First-principles data

At the HSE06 (partly with r2SCAN force constants) + T-matrix and Boltzmann transport level, a Pd substitutional on Si in 4H-silicon carbide (4H polytype, Si(h) site, q = +2, no phonon-carrier scattering, defect concentration 1×10²⁰ cm⁻³, directionally averaged) (remark: the same calculation in r2SCAN missed its lab check on dopants that give free carriers; the defect's scattering is probably a little low; from a small supercell, whose images affect the defect strongly) shows a lattice thermal conductivity at 300 K (with only the defect's force-constant change) of 280 W/(m K).
According to PBEsol (partly with r2SCAN force constants) + T-matrix and Boltzmann transport, a Ca substitutional on In in bixbyite indium oxide [Ia-3] (1 × 10²⁰ cm⁻³ defects in the +1 charge state on C2 indium sites, excluding phonon scattering by free carriers) (remark: the same calculation in r2SCAN missed its lab check on dopants that give free carriers) has a lattice thermal conductivity at 300 K (with only the defect's mass change) of 12.4 W/(m K).
According to PBEsol (partly with r2SCAN force constants) + T-matrix and Boltzmann transport, a Sb substitutional on Ga in indium gallium zinc oxide [R3m] (ordered approximant, 1×10²⁶ neutral defects/m³) (remark: the same calculation in r2SCAN missed its lab check; the real, disordered material conducts heat much less well) has a lattice thermal conductivity at 300 K (along c) of 12.4 W/(m K).
At the r2SCAN + T-matrix and Boltzmann transport level, Mo in an interstitial position in boron nitride [F-43m] (uncharged) (remark: this method missed its lab check) shows a lattice thermal conductivity at 300 K (1e17 defects/cm³) of 806 W/(m K), a lattice thermal conductivity at 300 K (1e18 defects/cm³) of 745 W/(m K), a lattice thermal conductivity at 300 K (1e19 defects/cm³) of 492 W/(m K) and a lattice thermal conductivity at 300 K (1e20 defects/cm³) of 174 W/(m K).
According to PBEsol (partly with r2SCAN force constants) + T-matrix and Boltzmann transport, Ni in an interstitial position in aluminum nitride (charge state +1, 1 unpaired electron, free-carrier scattering neglected, defect concentration 1×10²⁰ cm⁻³, directionally averaged) (remark: the same calculation in r2SCAN missed its lab check on dopants that give free carriers; the defect's scattering is probably a little low; leaves out scattering by the defect's spin or reorientation; sensitive to a small gap between the defect's levels) has a lattice thermal conductivity at 300 K (free paths limited by boundaries to 20 nm) of 26.4 W/(m K), a lattice thermal conductivity at 300 K (free paths limited by boundaries to 100 nm) of 51.0 W/(m K) and a lattice thermal conductivity at 300 K (free paths limited by boundaries to 1000 nm) of 74.4 W/(m K).
According to PBEsol (partly with r2SCAN force constants) + T-matrix and Boltzmann transport, C in an interstitial position in zinc oxide (charge state +1, 1 unpaired electron, free-carrier scattering neglected, defect concentration 1×10²⁰ cm⁻³, directionally averaged) (remark: the same calculation in r2SCAN missed its lab check on dopants that give free carriers; the defect's scattering is probably a little low; leaves out scattering by the defect's spin or reorientation; from a small supercell, whose images affect the defect strongly; rough, as an atom is too loosely held to be harmonic) has a lattice thermal conductivity at 300 K (with only the defect's force-constant change, as if it had no mass) of 29.9 W/(m K).
According to HSE06 (partly with r2SCAN force constants) + T-matrix and Boltzmann transport, a C substitutional on O in rutile tin dioxide (q = -1, S = 1/2, n_def = 1 × 10²⁰ cm⁻³, no scattering by free electrons or holes) (remark: the same calculation in r2SCAN missed its lab check on dopants that give free carriers; the defect's scattering is probably a little low; leaves out scattering by the defect's spin or reorientation) has a lattice thermal conductivity at 300 K (perpendicular to c) of 37.4 W/(m K) and a lattice thermal conductivity at 300 K (along c) of 55.1 W/(m K).
According to r2SCAN + T-matrix and Boltzmann transport, an As substitutional on O in alpha-gallium oxide (charge state +5, off-site As (interstitial–vacancy-like), free-carrier scattering neglected, defect concentration 1×10²⁰ cm⁻³, directionally averaged) (remark: this method missed its lab check on dopants that give free carriers; the defect's scattering is probably a little low; rough, as a distortion around the defect is nearly unstable) has a lattice thermal conductivity at 300 K (with only the defect's force-constant change) of 9.15 W/(m K).
According to HSE06 (partly with r2SCAN force constants) + T-matrix and Boltzmann transport, interstitial Zn in β-Si3N4 [P63/m] (neutral, 1e20 defects/cm³, averaged over directions) (remark: the same calculation in r2SCAN missed its lab check; this method makes the pure crystal's conductivity far too high; rough, as an atom is too loosely held to be harmonic) has a lattice thermal conductivity at 300 K (free paths limited by boundaries to 20 nm) of 20.3 W/(m K), a lattice thermal conductivity at 300 K (free paths limited by boundaries to 100 nm) of 43.8 W/(m K) and a lattice thermal conductivity at 300 K (free paths limited by boundaries to 1000 nm) of 79.4 W/(m K).